Computed values

Within HSE06, ordered CdS0.25Te0.75 [Amm2] is found to have a formation energy of -0.61 eV/atom.
Within PBEsol, Cu3Sn [P63/mmc] is found to have a formation energy of -0.02 eV/atom. When Cu3Sn (orthorhombic Cu3Ti type, Pmmn) is measured, the formation enthalpy is -32.8 kJ/mol, or -0.085 eV/atom.
InGaAl2O6 [R-3] was studied in LDA (remark: doubtful: it includes the strain energy of another functional's geometry), where its formation energy equals -2.53 eV/atom.
Hg7S5SeTe [R3m] was studied in HSE06 (remark: doubtful: it includes the strain energy of another functional's geometry), where its formation energy equals -0.02 eV/atom.
RbRhTe2 [R-3m] was studied in r²SCAN, where its formation energy equals -0.72 eV/atom.
Within PBEsol, Ta4Si2CN [P-3m1] is found to have a formation energy of -0.66 eV/atom.
Within PBEsol, Be2SiGeP3Sb [P1] is found to have a formation energy of -0.19 eV/atom.
Within PBEsol, RbLiZnO2 [I-4m2] is found to have a formation energy of -1.57 eV/atom.
BeSnPAs [I212121] was studied in r²SCAN, where its formation energy equals -0.27 eV/atom.
ordered Ni5Sn0.5Ge0.5 [C2/m] was studied in rev-vdW-DF2 (remark: doubtful: it includes the strain energy of another functional's geometry), where its formation energy equals -0.12 eV/atom.
Within HSE06, ScAgAl [P-6m2] is found to have a formation energy of -0.41 eV/atom.
Within LDA, KZnSb [F-43m] is found to have a formation energy of -0.17 eV/atom.
TaAl3 [Pm-3m] was studied in RPA@r2SCAN, where its formation energy equals -0.17 eV/atom. Measurements on TaAl3 (I4/mmm) find a formation enthalpy of -95.3 kJ/mol (298 K, Knudsen effusion mass spectrometry).
CsBiO2 [C2/c] was studied in PBEsol, where its formation energy equals -1.37 eV/atom.
Within vdW-DF2, Zr2NbCo2 [Immm] is found to have a formation energy of -0.25 eV/atom.
Within SCAN, HfTi2InC [P4/mmm] (remark: doubtful: it includes the strain energy of another functional's geometry) is found to have a formation energy of -0.66 eV/atom.